Calculated properties

## amorphous InGaZnO4 (cooled at 3 K/ps), In atom (bonded to 5 O; 2.97 Å from the defect) at an O vacancy holding one H (charge -1; as H on metal; the missing O was bonded to 1 In, 1 Ga and 2 Zn; nearest metals Ga at 1.2 Å, Ga at 1.7 Å, Ga at 2.8 Å, Zn at 3.0 Å and In at 3.3 Å)
HSE06 on r2SCAN geometries results
remark: such values missed their lab check, which had only other elements; a learned potential made the glass; it may ionize in a larger cell; metals trap two of the electrons, and in HSE06 such forms are almost never as stable as charge +1
quadrupole coupling constant C_Q of ¹¹⁵In: -142 MHz